Simulation summary

B2 CoFe (Pm-3m) by PBE -> density of states within about 0.2 eV of the Fermi level 0.657 states/eV per atom, spin polarisation near the Fermi level -55.14 %, largest spin moment on one atom 2.821 μB [experiment: ordered moment 3.05 μB (ordered CsCl type, for Fe, approximate)]